According to DFT-r2SCAN, Mg5Nb3N8 [R-3m] has a Re ε_r at 633 nm wavelength of 8.1 and an optical dielectric constant (imaginary part, 633 nm) of 2.1.
According to DFT-r2SCAN, Mo5Si3 [P63/mcm] has a Re ε_r at 633 nm wavelength of 4.2 and an optical dielectric constant (imaginary part, 633 nm) of 21.
According to r²SCAN+rVV10, La3RhTe2 [I4/mmm] has a Re ε_r at 633 nm wavelength of 7.7 and an optical dielectric constant (imaginary part, 633 nm) of 4.5.
According to DFT-r2SCAN, Nb2Ni3Zn [Fmmm] has a Re ε_r at 633 nm wavelength of 4.1 and an optical dielectric constant (imaginary part, 633 nm) of 28.